Simulation summary

At the PBE level, Zn substituting for Al in CuAu-ordered AlGaN2 [P-4m2] (1 in 8) (remark: doubtful) shows a total magnetization of the cell of 0.323 μB and a highest spin moment of any atom of 0.035 μB.
According to r2SCAN, Sn on the As site (Sn_As) (next to 4 Al) in InGaAl4As6 [P2, #3] (on 1 of 12 sublattice sites) (remark: doubtful) has a total magnetization of the cell of 0.328 μB and a highest spin moment of any atom of 0.095 μB.
At the PBEsol level, Nb substituting for Mo in KMo3S3 [P63/m] (1 in 12) (remark: doubtful) shows a total magnetization of the cell of 0.202 μB and a highest spin moment of any atom of 0.020 μB.
At the PBE level, a neutral Ga vacancy defect (Vac_Ga) (4-fold site) in Mg2Ga3AlO8 [Cm, #8] (simulation box of 28 atoms) shows a total magnetization of the cell of 3 μB and a highest spin moment of any atom of 0.477 μB.